First-principles data

Formula & Space group & Functional & Misfit strain for the best symmetry-preserving match to Si(111) [%] & Minimum matching area on Si(111) within 2% lattice mismatch [Å²] & Epitaxial strain on Si(111) (best simple symmetry-preserving lattice match) [%] & in-plane strain for the best simple epitaxial match to the silicon (111) substrate [%] \\
\hline
D03-ordered Fe3Al & - & r2SCAN & 5.9 & 167 & 5.9 & 5.9 \\
Co2FeSi & Fm-3m & r2SCAN & 2.8 & 167 & 2.8 & 2.8 \\
La2Hf2O7 pyrochlore & - & r2SCAN & 1.1 & 51 & 1.1 & 1.1 \\
Ba3La4O9 & R3 & r2SCAN & 4.8 & 244 & 4.8 & 4.8 \\
Fe2TiGa & Fm-3m & r2SCAN & 5.5 & 205 & 8.7 & 8.7 \\
calcite-type AlBO3 & R-3c & r2SCAN & 0.4 & 51 & 13.8 & 13.8 \\
AgAlO2 & P63/mmc & r2SCAN & 15.8 & 51 & 22.8 & 22.8 \\
D03 Fe3Ga & Fm-3m & r2SCAN & 6.0 & 167 & 6.0 & 6.0 \\